DFT results

| Compound | System | Functional | Remark | Result |
|---|---|---|---|---|
| CH4 adsorbed on Ru(10-15) | - | rev-vdW-DF2 | this method missed its lab check | energy of adsorption (negative = exothermic) -0.30 eV |
| NMe3 adsorbed on Si(100)-(2×1), with one H on each dimer atom | non-dissociative adsorption, θ = 0.85 nm⁻² | RPBE-D3//r²SCAN+rVV10 | not checked against measurements | adsorption energy, defined as E(adsorbate/surface) − E(surface) − E(free adsorbate) -0.27 eV |
| SiH(NMe2)3 adsorbed on dried amorphous SiO2, with strained, exposed Si and 1.4 free OH per nm² | non-dissociative adsorption, θ = 0.69 nm⁻² | RPBE-D3//r²SCAN+rVV10 | the same calculation in r2SCAN+rVV10 missed its lab check; one small patch, and a learned potential made the glass; the surface is metastable, as it has a lower form; at best metastable, as a reacted form is lower in r2SCAN+rVV10 | adsorption energy, defined as E(adsorbate/surface) − E(surface) − E(free adsorbate) -1.50 eV |
| octafluorocyclobutane adsorbed on bare anatase TiO2(101) | coverage 0.86 per nm², intact | r²SCAN+rVV10 | not checked against measurements | adsorption energy, defined as E(adsorbate/surface) − E(surface) − E(free adsorbate) -0.51 eV |
| Me2NNH2 adsorbed on hydroxylated α-Al2O3(0001), with 15.3 bridging OH per nm² | non-dissociative adsorption, θ = 0.73 nm⁻² | ωB97M-V//r²SCAN+rVV10 | not checked against measurements | adsorption energy, defined as E(adsorbate/surface) − E(surface) − E(free adsorbate) -0.84 eV |
| HNMe2 adsorbed on bare NiSi(010), in the setting Pnma, whose b is the shortest axis | non-dissociative adsorption, θ = 0.89 nm⁻² | r²SCAN+rVV10 | not checked against measurements; the thin slab distorts; the surface is metastable, as it has a lower form | adsorption energy, defined as E(adsorbate/surface) − E(surface) − E(free adsorbate) -1.77 eV |
| InMe3 adsorbed on hydroxylated monoclinic ZrO2(-111), with 4.5 bridging OH per nm² | non-dissociative adsorption, θ = 0.75 nm⁻² | HSE06-D3//r²SCAN+rVV10 | not checked against measurements; a bond of the surface opens | adsorption energy, defined as E(adsorbate/surface) − E(surface) − E(free adsorbate) -1.53 eV |
| HF/Cu(111) | - | optB88-vdW//rev-vdW-DF2 | the same calculation in rev-vdW-DF2 missed its lab check | energy of adsorption (negative = exothermic) -0.17 eV |
| HfI4 adsorbed on the hydroxylated monoclinic HfO2 (-111) surface (2.3 terminal OH/nm² and 2.3 bridging OH/nm²) | non-dissociative adsorption, θ = 0.76 nm⁻² | r²SCAN+rVV10 | not checked against measurements; at best metastable, as a reacted form is lower in r2SCAN+rVV10; a bond of the surface opens | adsorption energy, defined as E(adsorbate/surface) − E(surface) − E(free adsorbate) -2.92 eV |
| SiCl2/Mo(111) | - | optB88-vdW//rev-vdW-DF2 | the same calculation in rev-vdW-DF2 missed its lab check; some starts fell apart, so it may be short-lived | energy of adsorption (negative = exothermic) -3.40 eV; ΔE_f (vs. HCl(g), SiH4(g), H2(g)) -3.66 eV |
| Al(CH3)3 adsorbed on Al-terminated RuAl(100) precovered with 6.5 CH3 per nm² | 1.07 nm² cell | rev-vdW-DF2 | this method missed its lab check on clean surfaces | energy of adsorption (negative = exothermic) -0.49 eV |
| trisilylamine adsorbed on bare TiN(100) | coverage 0.86 per nm², intact | vdW-DF2 | the same calculation in r2SCAN+rVV10 missed its lab check; at best metastable, as a reacted form is lower in r2SCAN+rVV10 | adsorption energy, defined as E(adsorbate/surface) − E(surface) − E(free adsorbate) -0.71 eV |
| Hf(OiPr)4 adsorbed on β-Si3N4(0001) with 6.0 NH2 and 6.0 NH per nm² | non-dissociative adsorption, θ = 0.67 nm⁻² | RPBE-D3//r²SCAN+rVV10 | not checked against measurements; counts from the monomer, though the vapour can be largely dimers | adsorption energy, defined as E(adsorbate/surface) − E(surface) − E(free adsorbate) -1.40 eV |